Computed values

HSE06 hybrid DFT run on GaN, La substitutional on Ga, +1 charge state with 1 unpaired e⁻ (remark: rough, as its electronic state depends on the k-points) finished: distance from La to N (the 2 nearest N) = 2.25 Å, stretching force constant between La and N (the 2 nearest N) = 9.0 eV/Å², distance from La to N (the 3rd nearest N) = 2.28 Å, stretching force constant between La and N (the 3rd nearest N) = 8.0 eV/Å², distance from La to N (the 4th nearest N) = 2.30 Å, stretching force constant between La and N (the 4th nearest N) = 5.8 eV/Å²